Computed values

[r2SCAN+rVV10] Ni2Zn2Ge in P-3m1, (10-10) surface, 10.2 Å film (remark: doubtful: it includes the strain energy of another functional's geometry): surface energy = 1.98 J/m^2
[BEEF-vdW] MgRhRuSi (110) in F-43m, no. 216, 12.6 Å slab (remark: doubtful: it includes the strain energy of another functional's geometry): surface energy = 1.79 J/m^2
[PET-MAD-S 1.6 (machine-learned potential)] HfInIr2 (100) in I4/mmm, no. 139, 8.6 Å slab: surface energy = 2.09 J/m^2
[SOGGA] Ca3RhIn3Ge2 in P-62m, (10-10) surface, 19.0 Å film (remark: doubtful: it includes the strain energy of another functional's geometry): surface energy = 1.03 J/m^2
[GGA-PBEsol] AuCa3Pt2 (100) in Cmmm, no. 65, 4.9 Å slab: surface energy = 0.70 J/m^2
[HSE06] N2TiV2W (100) in Imm2, no. 44, 3.9 Å slab (remark: doubtful: it includes the strain energy of another functional's geometry): surface energy = 1.80 J/m^2
[SevenNet-0 (machine-learned potential)] BaF6Si (110) in Fm-3m, no. 225, 12.1 Å slab: surface energy = 0.53 J/m^2
[GGA-PBEsol] Al2NiPtTi2 (11-20) in P-6m2, no. 187, 8.7 Å slab: surface energy = 2.05 J/m^2
[r²SCAN] In4LaRu (001) in Pmma, no. 51, 22.2 Å slab: surface energy = 0.99 J/m^2
[LDA] Au5Ta (010) in Amm2, no. 38, 4.2 Å slab (remark: doubtful: it includes the strain energy of another functional's geometry): surface energy = 2.00 J/m^2
[BEEF-vdW] AuPt2 (110) in I4/mmm, no. 139, 9.9 Å slab (remark: doubtful: it includes the strain energy of another functional's geometry): surface energy = 1.46 J/m^2
[LDA (VWN)] V4W in R-3m, (10-11) surface, 10.6 Å film (remark: doubtful: it includes the strain energy of another functional's geometry): surface energy = 3.16 J/m^2